When H<sub>2</sub>O<sub>2</sub>* dissociation to OOH* + H* on O/Mo(110) with 10.7 O atoms/nm² (1.12 nm² surface supercell) is calculated with rev-vdW-DF2 (remark: this method missed its lab check on clean surfaces' barriers; the layer rearranges into a lower form than its reference; a bond is so stretched that an adsorbate may be little more than its pieces; a pose with a barely broken bond is lower; includes a transfer of charge that depends on the cell, and is probably overstated; an adsorbed state may be short-lived; the layer has a lower arrangement that the search missed; only an estimate, as no saddle converged), the reverse activation barrier from the separately adsorbed products is 2.04 eV.

When the formation of SiH<sub>2</sub>CH<sub>3</sub>* and H* from SiH<sub>3</sub>CH<sub>3</sub>* on the Ni/Si-terminated NiSi(111) slab with Cl preadsorbed at an areal density of 6.9 nm⁻² (1.16 nm² surface supercell) is calculated with optB88-vdW//rev-vdW-DF2 (remark: the same calculation in rev-vdW-DF2 missed its lab check on clean surfaces' barriers; the layer rearranges into a higher form than its reference, and a lower one may exist; the saddle has no imaginary mode on a rigid slab; the surface itself rearranges), the reverse activation barrier from the separately adsorbed products is 0.74 eV.

When Si<sub>3</sub>H<sub>8</sub>* → SiH<sub>3</sub>SiH<sub>2</sub>SiH<sub>2</sub>* + H* on Co/Si-terminated CoSi(100) with 1.9 (EtCp) per nm² already adsorbed (1.56 nm² surface supercell) is calculated with r2SCAN+rVV10//rev-vdW-DF2 (remark: the same calculation in rev-vdW-DF2 missed its lab check on clean surfaces' barriers; the barrier may be too low, as DFT didn't follow the whole path; the slab's lower magnetic state isn't used), the reverse activation barrier from the separately adsorbed products is 1.23 eV and the energy of the transition state relative to the gas-phase reactant is -2.84 eV.

When Al(CH<sub>3</sub>)<sub>2</sub>Cl(ad) → Al(CH<sub>3</sub>)<sub>2</sub>(ad) + Cl(ad) on Al/Ni-terminated NiAl(110) precovered with 22.4 × 10¹⁴ Ni atoms/cm² (0.94 nm² surface supercell) is calculated with r2SCAN+rVV10//rev-vdW-DF2 (remark: the same calculation in rev-vdW-DF2 missed its lab check on clean surfaces' barriers; may include the slab's own magnetism; an adsorbed state may be short-lived; the surface itself rearranges; the layer rearranges into a lower form than its reference; the layer rearranges into a higher form than its reference, and a lower one may exist), the reverse activation barrier from the separately adsorbed products is 0.28 eV.